Calculated properties

[r2SCAN] SrLa8Zr7N16 (P-1): formation energy = -1.67 eV/atom
[r²SCAN+rVV10] SbB3S6 (R3): formation energy = -0.36 eV/atom
[r2SCAN] PrFeGe2 (P-1): formation energy = -0.52 eV/atom
[r2SCAN] PdGeSb (P2₁/c, monoclinic): formation energy = -0.28 eV/atom
[HSE06] Zn₃(BO₃)₂ (R-3c, rhombohedral): formation energy = -1.94 eV/atom
[r2SCAN] RbCa₂Au₄ (Immm, orthorhombic): formation energy = -0.62 eV/atom
[r2SCAN] CsNdTeSe (R3m): formation energy = -1.84 eV/atom
[r2SCAN] Co₂Ni₂Cu (I4/mmm, tetragonal): formation energy = 0.02 eV/atom
[r2SCAN] TaNiPd₄Au₄ (Cmmm, orthorhombic): formation energy = -0.25 eV/atom
[r2SCAN] Pb2ZrO6 (P42/mnm): formation energy = -1.84 eV/atom
[r2SCAN] CuP₃ (I-42d, tetragonal): formation energy = -0.10 eV/atom
[r²SCAN+rVV10] Rb₂CuVTe₂Se₂ (C2/c, monoclinic): formation energy = -0.89 eV/atom